Computed values

PET-OMAD-S (machine-learned potential) run on HfB in Cmcm finished: volume = 12.7 Å^3/atom